| compound | space group | system | method | theoretical band gap [eV] |
|---|---|---|---|---|
| cubic lead zirconium oxide (PbZrO3) | Pm-3m, #221 | at 6 GPa | RPBE | 2.4 |